| crystal | case | theory | remark | result |
|---|---|---|---|---|
| O-vacancy defect near the SiO₂/Si(001) interface, structure 2 | 0.3 Å into the amorphous SiO2 from interface 1, total charge 0, reaction: Si-Si + H2O → Si-OH + H-Si | r²SCAN+rVV10 | one path at one site in one model; the bonds that change differ from those named; not checked against measurements | initial-state energy on the reaction path, measured from the bare neutral site and isolated H₂O -0.70 eV; relative energy of the transition state (zero: separated neutral site and H₂O gas molecule) -0.48 eV; energy change from the isolated neutral site and gaseous H₂O to the final state -2.28 eV |
| an O vacancy near the interface of Si4O5N2 on Si(001) | 4.7 Å into the amorphous Si4O5N2 from interface 1, total charge 0, reaction: among the atoms of Si-Si + H2O, a step that breaks O-H and forms Si-H | HISS | one path at one site in one model; may include a change elsewhere in the stack; not checked against measurements | initial-state energy on the reaction path, measured from the bare neutral site and isolated H₂O 0.10 eV; energy change from the isolated neutral site and gaseous H₂O to the final state -3.62 eV |